Simulation summary

[DFT (PBEsol)] (110) surface of Nb: electron work function = 4.6 eV
[optB88-vdW//rev-vdW-DF2] SiF2 adsorbed on the Mo(110) surface (remark: the same calculation in rev-vdW-DF2 missed its lab check on binding energies): adsorption free energy in the harmonic approximation at 200 °C and 10 Pa = -1.10 eV, adsorption free energy in the harmonic approximation at 300 °C and 10 Pa = -0.85 eV, adsorption free energy in the harmonic approximation at 400 °C and 10 Pa = -0.61 eV
[DFT (r2SCAN)] baddeleyite-type hafnia, O–O complex (O_i–O_i), charge state +2: atoms-in-molecules (AIM) charge of one hafnium atom 3.9 Å from the defect's center = 2.67 e, atoms-in-molecules (AIM) charge of one oxygen atom 4.0 Å from the defect's center = -1.27 e, atoms-in-molecules (AIM) charge of one oxygen atom 4.2 Å from the defect's center = -1.26 e
[DFT (r2SCAN)] S diffusion along the Σ9 (221)[1-10] symmetric tilt grain boundary in fcc Ag (remark: this method missed its lab check): Q along [1-10] (formation + migration) = 0.54 eV, Q along [11-4] (formation + migration) = 0.92 eV
[r2SCAN-D4//ωB97X-D3(BJ)] gas-phase dissociative ionization e⁻ + Zr(OMe)4(CO) → Zr(OMe)4⁺ + CO + 2 e⁻ (remark: not checked against measurements): thermochemical reaction threshold ΔE(0 K) = 8.77 eV
[HSE06-D3(BJ)//r2SCAN+rVV10] Si0.75Ge0.25(001) 2×1 surface with spectator H adatoms away from the reaction site, its in-plane lattice fixed to that of Si (−1.0% strain), reaction SiHCl3(g) → SiHCl2* + Cl* (dissociative adsorption) at the two atoms of one dimer (bare Ge and bare Ge), lateral cell area of 2.36 nm² (remark: r2SCAN+rVV10 missed its lab check on barriers; one random arrangement of the alloy): activation barrier relative to the adsorbed state = 0.39 eV, E_TS − E(separated reactants) = -0.15 eV, reverse reaction barrier = 1.77 eV, effective energy barrier (largest climb from any state to any later state on the path) = 0.39 eV
[HSE06-D3(BJ)//r2SCAN+rVV10] α-cristobalite SiO2(101) surface with a single-silanol density of 4.9 nm⁻², reaction Ge-O-H* + Hf(NMe2)4 → Ge-O-Hf(NMe2)3* + HNMe2 (next cycle's ligand exchange; following O-H* + GeCl4 → O-GeCl3* + HCl and then O-GeCl3* + H2O → O-GeCl2(OH)* + HCl and then O-GeCl2(OH)* + H2O → O-GeCl(OH)2* + HCl and then O-GeCl(OH)2* + H2O → O-Ge(OH)3* + HCl; the grafted Ge is bonded to one O of the surface), lateral cell area of 1.63 nm² (remark: r2SCAN+rVV10 missed its lab check on barriers; a barrierless path may exist; a lower path may exist): activation barrier relative to the adsorbed state = 0.31 eV, E_TS − E(separated reactants) = -1.11 eV, reverse reaction barrier relative to the adsorbed product state = 0.07 eV
[hybrid DFT (HSE06)] rutile stannic oxide, Au at an interstitial site: closest gold–oxygen distance, charge state +4 = 1.94 Å, closest gold–oxygen distance, charge state +3 = 1.94 Å, closest gold–oxygen distance, charge state +2 = 1.99 Å, closest gold–oxygen distance, charge state +1 = 1.98 Å
[HSE06 on r2SCAN geometries] amorphous In2O3, O atom (bonded to 4 In; 2.71 Å from the defect) at an O vacancy (charge 0; the missing O was bonded to 4 In; nearest metals In at 1.6 Å, In at 1.8 Å, In at 2.4 Å, In at 2.5 Å and In at 3.7 Å) (remark: such values missed their lab check; a learned potential made the glass): ¹⁷O C_Q = 3.23 MHz
[B2GP-PLYP-D3(BJ)//ωB97X-D3(BJ)] gas-phase electron-impact dissociative ionization MnOF + e⁻ → O⁺ + MnF + 2e⁻ (remark: not checked against measurements): thermochemical reaction threshold ΔE(0 K) = 17.43 eV
[harmonic transition-state theory on rev-vdW-DF2] the reaction NH3* + O* → NH2* + OH* on Si-terminated C54-TiSi2(111) (remark: this method missed its lab check on barriers): log10 k_fwd (s⁻¹ per site, unit coverages) at 200 °C = 7.5, log10 k_fwd (s⁻¹ per site, unit coverages) at 300 °C = 8.3, log10 k_fwd (s⁻¹ per site, unit coverages) at 400 °C = 8.9, log₁₀(k_−1/s⁻¹), reverse step, per site with θ = 1 for each reacting adsorbate, T = 300 °C = 9.9
[DFT (LDA)] Cd-substituted polar orthorhombic ZrO2 with Cd on 6.25% of cation sites and 3.12% of the O sites vacant to compensate it, fully relaxed, single Zr30Cd2O62 SQS: average low-frequency dielectric constant at constant strain = 24.4, ε_a at fixed strain (static, long axis) = 21.3, static dielectric constant along b at fixed strain = 25.3, ε_cc(0) at fixed strain, c being the polar axis = 26.5
[RPBE//rev-vdW-DF2] the reaction Ru(Me-amd)2(CO)2(g) + 4 (CH3)2NNH2(g) → Ru(s) + 4 CH3NCH2(g) + 8 HCN(g) + 2 CO(g) + 11 H2(g), Me-amd: N,N'-dimethylacetamidinate (remark: this method missed its lab check, putting depositions too far uphill): reaction energy without zero-point or thermal corrections = 13.42 eV, ΔG at 200 °C with each gas at 1 bar = -3.42 eV, ΔG at 300 °C with each gas at 1 bar = -6.23 eV, ΔG at 400 °C with each gas at 1 bar = -9.08 eV
[DFT (r2SCAN)] substitutional fluorine impurity (F_O) in low-density (5.24 g cm⁻³) amorphous InGaZnO4, site: O, original coordination: 2 Ga (1.86, 1.90 Å) + 2 Zn (2.03, 2.27 Å), Fermi level: CBM, reference states: ½F2 and ½O2 (remark: a learned potential made the glass; not checked against measurements; one site in one model): charged-state formation energy (q = +1) = -0.33 eV
[r2SCAN+rVV10//rev-vdW-DF2] CHOH(ads) → COH(ads) + H(ads) on the Cu(111) surface (remark: the same calculation in rev-vdW-DF2 missed its lab check): activation barrier relative to the adsorbed reactant = 0.68 eV
[r2SCAN with spin–orbit coupling] KNb4O6 in P4/mmm, tetragonal, r2SCAN-relaxed structure: average Fermi velocity = 4.87 ×10⁵ m/s
[ωB97X-D3(BJ)] gaseous SiCl2(C2H4)⁺, doublet, cation of: dichloro(ethylene)silicon: zero-point energy E_ZP = 1.563 eV
[RPBE//r2SCAN+rVV10] surface-fluorinated α-Al2O3(0001), 10.2 F nm⁻², reaction Al* + 3 F* + 2 NH3(g) → Al vacancy + AlF3(NH3)2(g) at a top Al atom (originally bonded to 3 F and 3 O), reconstructed surface, 1.37 nm² cell (remark: not checked against measurements; the starting site has a lower form; the surface has many rebuilt forms, and lower ones may exist): overall reaction energy per atom removed = 0.73 eV
[DFT (LDA)] t-phase Hf0.5Zr0.5O2 (P42/nmc) with 6.25% Ba (cation-site basis) and 3.12% compensating O vacancies (O-site basis), fully relaxed, single Hf15Zr15Ba2O62 SQS (remark: not checked against measurements; the tetragonal cell is distorted, and is tetragonal only on average): shortest pseudocubic lattice parameter = 5.068 Å, second-longest pseudocubic lattice parameter = 5.088 Å, longest pseudocubic axis = 5.136 Å
[scalar-relativistic MP2] isolated system of one neutral zirconium atom and one neutral niobium atom, pair energy minus the sum of the isolated-atom energies, lowest state found (remark: not checked against measurements; far from CCSD(T), as second order isn't enough): E_int at R = 1.5 Å = 10.61 eV, E_int at R = 1.6 Å = 3.140 eV, E_int at R = 1.8 Å = -3.677 eV
[scalar-relativistic PBE0] an isolated pair of neutral Be and Kr atoms, lowest electronic state found, head-on collision, by centre-of-mass energy (remark: not checked against measurements): closest-approach distance at 1 eV = 2.214 Å, closest-approach distance at 3 eV = 1.749 Å, closest-approach distance at 10 eV = 1.372 Å, closest-approach distance at 30 eV = 1.083 Å, closest-approach distance at 100 eV = 0.772 Å, closest-approach distance at 300 eV = 0.532 Å
[HSE06 on r2SCAN geometries] a-InZnO (In:Zn = 2:1), In atom (bonded to 6 O; 3.01 Å from the defect) at an O vacancy holding one H (charge -1; as H on metal; the missing O was bonded to 3 In; nearest metals In at 1.5 Å, In at 2.1 Å, In at 2.4 Å, Zn at 2.4 Å and In at 3.6 Å) (remark: such values missed their lab check, which had only other elements; a learned potential made the glass; it may ionize in a larger cell; metals trap two of the electrons, and in HSE06 such forms are almost never as stable as charge +1; includes a lasting rearrangement of the glass): C_Q(¹¹⁵In) = 137 MHz
[ωB97M-V//ωB97X-D3(BJ)] gas-phase reaction Hf(CH3)2Cp2 + cyclo[NHSiH2NHSiH2] → Hf(cyclo[NSiH2NHSiH2])(CH3)2Cp + CpH, second reactant: a molecular model of a silazane ring of two Si; surface modeled: silicon nitride (remark: not checked against measurements; a structure keeps a stray imaginary mode): molar reaction enthalpy Δ_rH at T = 298 K = 59.9 kJ/mol, ΔG_r at 1 bar and 100 °C = 44.7 kJ/mol, ΔG_r at 1 bar and 200 °C = 41.8 kJ/mol, ΔG_r at 1 bar and 300 °C = 39.2 kJ/mol, ΔG_r at 1 bar and 400 °C = 36.7 kJ/mol
[HSE06//r2SCAN+rVV10] single-layer MoS2 after substitution of 2.9 S/nm² by O, reaction S(surface) + 1/2 O2(g) → O(surface) + 1/2 S2(g), A = 1.40 nm² per surface cell (remark: not checked against measurements): integral reaction energy at this coverage, averaged from zero coverage = -0.23 eV